Calculated properties

clean, distorted cubic TaN(100) surface, surface Ta atom (bonded to 3 N, and to N and F of the adsorbate; 0.3 Å above the adsorbate-free surface's top heavy atom) beside reacted NF3 (split into N (on Ta) and 3 × F (on Ta)), coverage = 0.65/nm2 by r2SCAN ΔSCF on r2SCAN+rVV10 geometries (remark: its lab check passed, but had no case like this; the thin slab distorts; the surface is metastable, as it has a lower form; the slab is probably too thin, so it may be 0.4 eV off; its calibration, in a metal, may not carry over; other products may be lower) → Ta 4f7/2 XPS peak position on a Fermi-referenced binding-energy scale calibrated with one measured line 25.01 eV